{"formula": "bare Cu(100)", "case": "surface Cu atom (bonded to H and 8 Cu; level with the adsorbate-free surface's top heavy atom; one of 4 alike) beside reacted HBr (split into Br (on Cu) and H (on Cu)), coverage 0.99 per nm²", "xc": "RPBE ΔSCF on r²SCAN+rVV10 geometries", "remark": "other products may be lower", "Cu 2p3/2 core-level binding energy (CLBE, Fermi-level reference, aligned to one measured peak) [eV]": 932.64, "Cu 2p3/2 binding energy shift relative to the substrate peak [eV]": -0.17}